When neutral antisite Zn on the Cu sublattice (ZnCu) in CuZnS<sub>2</sub> (space group P-4m2, tetragonal) (cell size N<sub>atoms</sub> = 32) is calculated with r²SCAN, the density of electronic states g(E) within roughly 0.4 eV on either side of the Fermi level is 0.519 states/eV per atom.

When Ag<sub>3</sub>Pb<sub>3</sub>AuBi (space group Pmm2, orthorhombic) is calculated with r²SCAN, the density of electronic states g(E) within roughly 0.4 eV on either side of the Fermi level is 0.353 states/eV per atom.

We ran GGA-PBEsol on Pb substituting for Re in Ti2ReB2 (space group P4/mbm) (1 in 6) and found that its density of electronic states g(E) within roughly 0.4 eV on either side of the Fermi level is 0.304 states/eV per atom.

When TaZnB4 (space group Pmmm) is calculated with RPBE, the density of electronic states g(E) within roughly 0.4 eV on either side of the Fermi level is 0.175 states/eV per atom.